Computed values

According to DFT-r2SCAN, MgVF5 in C2/c has an average distance from the V site to its 7 nearest neighbors of 2.060 Å.